Computed values

| Compound | Symmetry | Method | Absorption cross section per unit volume of a small sphere in water from 400 to 700 nm [μm²/μm³] | Absorption cross section per unit volume of a small sphere in water from 700 to 1350 nm [μm²/μm³] |
|---|---|---|---|---|
| La5Al2Ge2 | Cmce | r²SCAN | 19 | 6.3 |
| SrZn₅ | Cmcm, no. 63 | r²SCAN | 12 | 5.6 |
| Ho₅Tl₃ | I4/mcm, no. 140 | r²SCAN | 22 | 5.5 |
| Y₃Ag₄Ge₂Si₂ | Immm, no. 71 | r²SCAN | 11 | 5.7 |
| Heusler Co₂HfAl | - | r²SCAN | 11 | 6.0 |
| Hf3Ru4Zn | P4/mmm | r²SCAN | 9.9 | 6.7 |
| Ba₂ZnFeO₆ | Fm-3m, no. 225 | r²SCAN+U | 19 | 7.3 |
| Y₈Sn₃Te₄Se | R-3m, no. 166 | r²SCAN+rVV10 | 16 | 7.3 |
| ordered Mg₂In₂.₅Al₀.₅ | P4/mmm, no. 123 | r²SCAN | 4.4 | 1.9 |
| Sc₄Co₃Al₁₆ | P4/mmm, no. 123 | r²SCAN | 12 | 4.4 |
| Hf₂CuAu | P4mm, no. 99 | r²SCAN | 10 | 4.9 |
| YFe2Al2B | P4/mmm | r²SCAN | 18 | 7.3 |
| CaGaBi₂ | P4/mmm, no. 123 | r²SCAN+rVV10 | 13 | 2.3 |
| LaVSi | P4/nmm, no. 129 | r²SCAN | 14 | 5.9 |
| Mn₅Ir | Cmmm, no. 65 | r²SCAN | 10 | 3.9 |
| TaIr₂Cu | I4/mmm, no. 139 | r²SCAN | 10 | 4.6 |
| Zr₂PtZn₁₆ | R3m, no. 160 | r²SCAN | 11 | 5.2 |
| GdNi₂Ga₃ | P6/mmm, no. 191 | r²SCAN | 16 | 8.2 |
| La6RuRhPt2 | R3 | r²SCAN | 16 | 5.6 |
| CaEu₂AsCl₃ | P4/mmm, no. 123 | r²SCAN+rVV10 | 8.7 | 4.3 |
| La₂Cu₃Al₅ | Ibam, no. 72 | r²SCAN | 15 | 7.4 |
| Nb₂MoRu | P4/mmm, no. 123 | r²SCAN | 8.9 | 2.4 |
| Au₂HfAl | P6₃/mmc, no. 194 | r²SCAN | 13 | 4.4 |
| MgPd₁₄Sb | P4/mmm, no. 123 | r²SCAN | 18 | 3.8 |
| EuPdP | P6₃/mmc, no. 194 | r²SCAN | 28 | 6.6 |
| MgZrZn₁₀ | Pmmm, no. 47 | r²SCAN | 9.4 | 4.1 |
| MnAu | P4/mmm, no. 123 | r²SCAN | 18 | 6.7 |
| NbW₂Mo₃ | Imma, no. 74 | r²SCAN | 10 | 4.1 |
| La2RhPt3Ga4 | P-4m2 | r²SCAN | 21 | 5.5 |
| Cu₄Au₃Al | Immm, no. 71 | r²SCAN | 25 | 1.5 |
| YW₂Si₂ | I4/mmm, no. 139 | r²SCAN | 11 | 6.9 |
| ScHf₂InN | P4/mmm, no. 123 | r²SCAN | 10 | 6.4 |